DFT results

Crystal  Theory  Remark  Result
monoclinic Hf<sub>2</sub>Te (100)/cubic Nb<sub>3</sub>Pt (110) stack  r2SCAN+rVV10  -  work per unit area to separate the interface into two free surfaces 2.97 J/m²; shortest interatomic distance across the interface 2.80 Å; contact potential V<sub>c</sub> -0.02 eV
tetragonal cadmium tin phosphide (110)/cubic indium phosphide (110) stack  r2SCAN+rVV10  -  reversible work per unit area to separate the interface into two free surfaces 1.63 J/m²; shortest interatomic distance across the interface 2.52 Å; dipole at the interface 0.04 eV
orthorhombic V<sub>3</sub>B<sub>4</sub> (001)/B3 aluminum antimonide (110) stack  r2SCAN+rVV10  this method failed a lab check: work of separation  work per unit area to separate the interface into two free surfaces 2.80 J/m²
osmium (0001) in contact with monoclinic tungsten trioxide-structured tungsten trioxide (010)  r2SCAN+rVV10  this method failed a lab check: a work of adhesion's change between two substrates  reversible work per unit area to separate the interface into two free surfaces 0.88 J/m²; work of adhesion (lesser of the work of separation and twice the metal surface energy) 0.88 J/m²; angle of contact 139 °
cubic lanthanum hafnate (110)/cubic strontium oxide (100) stack  r2SCAN+rVV10  -  work per unit area to separate the interface into two free surfaces 1.14 J/m²; shortest interatomic distance across the interface 2.09 Å; interfacial dipole energy 1.09 eV
tetragonal tungsten disilicide (001)/cubic osmium monosilicide (100) stack  r2SCAN+rVV10  this method failed a lab check: work of separation  work per unit area to separate the interface into two free surfaces 4.38 J/m²
monoclinic lanthanum oxyorthosilicate (100)/bixbyite lutetium oxide (100) stack  r2SCAN+rVV10  -  work per unit area to separate the interface into two free surfaces 2.22 J/m²; shortest interatomic distance across the interface 2.23 Å; interfacial dipole energy -2.00 eV
orthorhombic iron monoboride (210)/full-Heusler Co<sub>2</sub>FeAl (100) stack  r2SCAN+rVV10  -  work per unit area to separate the interface into two free surfaces 4.86 J/m²; shortest interatomic distance across the interface 1.89 Å; contact potential V<sub>c</sub> 0.90 eV
P63/mmc MoTe2(0001) on Pnma PbCl2(101)  r2SCAN+rVV10  -  work per unit area to separate the interface into two free surfaces 0.26 J/m²; shortest interatomic distance across the interface 3.42 Å; interfacial dipole energy -0.31 eV
I4mm Pb2ZrTiO6(110) [perovskite (100)] on P4/nmm LaOF(001)  r2SCAN+rVV10  -  work per unit area to separate the interface into two free surfaces 1.87 J/m²; shortest interatomic distance across the interface 1.94 Å; interfacial dipole energy -1.72 eV
cubic ScPt (110)/cubic strontium oxide (100) stack  r2SCAN+rVV10  this method failed a lab check: work of separation  work per unit area to separate the interface into two free surfaces 0.92 J/m²
orthorhombic Ca<sub>3</sub>GeO (001)/cubic antiperovskite Ca<sub>3</sub>PN (110) stack  r2SCAN+rVV10  -  work per unit area to separate the interface into two free surfaces 1.98 J/m²; shortest interatomic distance across the interface 2.32 Å; interfacial dipole energy 0.78 eV
scandium trialuminide (111) in contact with Ta-terminated 211 MAX-structured Ta<sub>2</sub>AlC (0001)  r2SCAN+rVV10  -  reversible work per unit area to separate the interface into two free surfaces 3.99 J/m²; work of adhesion (lesser of the work of separation and twice the metal surface energy) 3.00 J/m²; angle of contact 0 °; interfacial separation 2.36 Å
face-centered cubic platinum (100)/tetragonal palladium sulfide (001) stack  r2SCAN+rVV10  this method failed a lab check: work of separation  work per unit area to separate the interface into two free surfaces 2.57 J/m²
L12 TmIn<sub>3</sub> (110)/orthorhombic perovskite lanthanum chromite (100) stack  r2SCAN+rVV10  this method failed a lab check: work of separation  work per unit area to separate the interface into two free surfaces 1.83 J/m²
platinum (111) in contact with Sr-terminated orthorhombic perovskite-structured strontium hafnate (101)  r2SCAN+rVV10  this method failed a lab check: a work of adhesion's change between two substrates  reversible work per unit area to separate the interface into two free surfaces 1.23 J/m²; work of adhesion (lesser of the work of separation and twice the metal surface energy) 1.23 J/m²; angle of contact 114 °
cubic strontium titanate (110)/orthorhombic antimony trisulfide (100) stack  r2SCAN+rVV10  -  work per unit area to separate the interface into two free surfaces 0.55 J/m²; shortest interatomic distance across the interface 2.86 Å; interfacial dipole energy 0.23 eV
tetragonal Ga<sub>2</sub>AsP (100) [zincblende (110)]/tetragonal scandium vanadate (101) stack  r2SCAN+rVV10  -  work per unit area to separate the interface into two free surfaces 0.65 J/m²; shortest interatomic distance across the interface 2.00 Å; interfacial dipole energy 0.87 eV
cubic calcium telluride (100)/hexagonal lithium peroxide (10-12) stack  r2SCAN+rVV10  -  work per unit area to separate the interface into two free surfaces 0.82 J/m²; shortest interatomic distance across the interface 2.03 Å; interfacial dipole energy -0.62 eV
cubic aluminum phosphide (100)/tetragonal Sr<sub>4</sub>As<sub>2</sub>O (001) stack  r2SCAN+rVV10  -  work per unit area to separate the interface into two free surfaces 1.32 J/m²; shortest interatomic distance across the interface 2.41 Å; interfacial dipole energy 1.36 eV
Fm-3m SnTe(110) on Pm-3m SrTiO3(110)  r2SCAN+rVV10  -  work per unit area to separate the interface into two free surfaces 0.46 J/m²; shortest interatomic distance across the interface 2.21 Å; interfacial dipole energy 0.53 eV
t-HfO<sub>2</sub> (001)/cubic gallium arsenide (100) stack  r2SCAN+rVV10  -  work per unit area to separate the interface into two free surfaces 0.51 J/m²; shortest interatomic distance across the interface 1.98 Å; interfacial dipole energy -0.42 eV
P42/mnm Ti2N(110) on Cmcm ZrGe2(001)  r2SCAN+rVV10  -  work per unit area to separate the interface into two free surfaces 3.66 J/m²; shortest interatomic distance across the interface 2.45 Å; contact potential V<sub>c</sub> -0.98 eV
Au(111) on LaPO4(001) (monazite structure)  r2SCAN+rVV10  this method failed a lab check: a work of adhesion's change between two substrates  reversible work per unit area to separate the interface into two free surfaces 0.56 J/m²; work of adhesion (lesser of the work of separation and twice the metal surface energy) 0.56 J/m²; angle of contact 123 °